DFT results

Mn2O6Zn in P-31m by hybrid DFT (HSE06) (remark: doubtful: it includes the strain energy of another functional's geometry) => formation energy from the elements -1.1 eV atom⁻¹
Nb5Te in Cmmm by optB86b-vdW => near-Fermi-level density of states (DOS, window half-width ≈ 0.2 eV) 0.727 states/eV per atom
rock-salt CTi in Fm-3m, S-on-C substitution, site fraction 1/27 by r²SCAN+D3(BJ)-ATM => ΔE_sub -0.6 eV
MgPSe3 in R-3, freestanding sheet, 1 layer thick by HSEsol => electron affinity (EA) 3.6 eV
SrPdSb in I41md, (100) surface, 11.2 Å film by DFT (PBEsol) => work function 3.5 eV
MgO4S(110) surface in I41/amd, film 11.6 angstroms in thickness by r²SCAN+rVV10 => E_surf 0.7 J/m^2
AlAs2Ga2P in Imm2 by HSE06@PBE => computed bandgap 1.9 eV
UCoAs2 in P4/nmm, La substituting for U, 1 in 8 by BEEF-vdW (remark: doubtful: it includes the strain energy of another functional's geometry) => ΔE_sub -0.8 eV
zircon-type GdO4V, Lu-on-Gd substitution, site fraction 1/6 by r²SCANh => computed maximum gap around the Fermi energy 4.221 eV, computed occupied-unoccupied gap 4.221 eV, total spin moment per cell 35 μ_B, largest atomic spin magnetic moment 6.949 μ_B
Se2V3 in I4/mmm by r²SCAN+D3(BJ) => crystallographic density Dx 6.401 g cm⁻³, mean NN distance 2.534 angstrom, avg. distance from Se to its 5 NNs 2.535 angstrom
Cd2Pb4Se5Te in P-3m1 by DFT (r2SCAN) => computed smallest valence-to-conduction band gap at the same k-point 0.782 eV
Pd2NiSn4 in R-3m by rMS-RPBEl (remark: doubtful: it includes the strain energy of another functional's geometry) => formation energy from the elements -0.4 eV atom⁻¹
AgCsRbSb in P21/m by hybrid DFT (HSE06) => computed maximum gap around the Fermi energy 1.726 eV, computed occupied-unoccupied gap 1.726 eV
C4MoTaZr2 in P1, neutral H in an interstitial position, periodic cell with 32 atoms by hybrid DFT (HSE06) => near-Fermi-level density of states (DOS, window half-width ≈ 0.4 eV) 0.233 states/eV per atom
CuNbSn(010) surface in Pnma, film 5.8 angstroms in thickness by r²SCAN+D3(BJ)-ATM => near-Fermi-level density of states (DOS, window half-width ≈ 0.2 eV) 0.551 states/eV per atom
Br3CsCu(100) surface in I4/mmm, film 3.7 angstroms in thickness by hybrid DFT (HSE06) => electron affinity (EA) 5.7 eV